Simulation summary

r2SCAN run on V2AuN [R-3m] finished: mean net atomic charge of V from Bader analysis = 1.34 e, mean net atomic charge of Au from Bader analysis = -0.91 e, mean net atomic charge of N from Bader analysis = -1.77 e
r²SCAN+U run on SrCo2V2O8 [I41cd] finished: electron density-of-states effective mass = 9.0 m_0, CB effective density of states at 300 K = 6.8e+20 per cm³, CB1–CB2 separation within the CBM spin channel = 0.00 eV, hole eff. mass = 14 m_0, density-of-states mass md* for holes = 11 m_0, VB effective density of states at 300 K = 9.7e+20 per cm³
r²SCAN+U run on tetragonal NiFeTeO6 [P4_2nm] finished: Ni spin moment magnitude (with SOC) = 1.32 μ_B, Fe spin moment magnitude (with SOC) = 3.90 μ_B
r2SCAN run on La8AgSn2 [C2/m] finished: number of electrons in occupied 5s states per Sn atom = 1.3, normalized first moment of the occupied Sn 5s projected density of states about EF = -7.22 eV, number of electrons in occupied 5p states per Sn atom = 2.8, normalized first moment of the occupied Sn 5p projected density of states about EF = -2.01 eV
r²SCAN+rVV10 run on monoclinic K2U2NpS6 [C2/m] finished: magnetisation μ0M = 0.33 T, spin polarization at EF = 100 %
HSE06 run on orthorhombic Ag4Au8Si [Pmm2] finished: calculated band gap = 0.00 eV
r²SCAN+rVV10 run on monoclinic C12H13F3N2O4 [P2_1] finished: dNN(H–N) = 1.03 Å, dNN(C–H) = 1.08 Å, dNN(C–O) = 1.21 Å, dNN(C–F) = 1.34 Å, nearest-neighbour spacing d(C–C) = 1.39 Å
r²SCAN+rVV10 run on cubic Ir4InBi12 [Im-3] finished: electronic density of states N(EF) with SO coupling = 0.34 per eV per atom
r2SCAN run on cubic Pd6AuBi [Fm-3m] finished: number of electrons in occupied 6p states per Bi atom = 2.9, normalized first moment of the occupied Bi 6p projected density of states about EF = -4.73 eV
r2SCAN run on Na3Zn2AuO6 [C2/m] finished: Bader volume averaged over Na sites = 7.7 Å3, Bader volume averaged over Zn sites = 9.1 Å3, Bader volume averaged over Au sites = 12.2 Å3, Bader volume averaged over O sites = 13.1 Å3
r2SCAN run on Fe3Co4Si [I4/mmm] finished: magnetisation μ0M = 2.04 T, spin polarization at EF = 27 %
r2SCAN run on tetragonal YCu9Sn2 [P4/mbm] finished: absorption cross section per particle volume (C_abs/V) for a small sphere immersed in water, 400 to 700 nm = 15 μm²/μm³, absorption cross section per particle volume (C_abs/V) for a small sphere immersed in water, 700 to 1350 nm = 3.7 μm²/μm³
r²SCAN+rVV10 run on triclinic KCu2VBr8 [P-1] finished: formation energy per atom = -0.87 eV per atom
r2SCAN run on ScFe2In [Pmma] finished: nearest-neighbour spacing d(Fe–Fe) = 2.43 Å, dNN(Sc–Fe) = 2.64 Å, dNN(Fe–In) = 2.75 Å
r²SCAN+SOC run on FrK3H4 [I4/mmm] finished: energy separation of the spin-split valence bands = 0.00 meV, valence-band linear Rashba/Dresselhaus spin-splitting coefficient = 0.00 eV Å, spin splitting ΔCB = 0.00 meV, spin-splitting strength α in the conduction band = 0.00 eV Å
r²SCAN+U run on monoclinic EuWF6 [C2/m] finished: V/N = 20.2 Å3/atom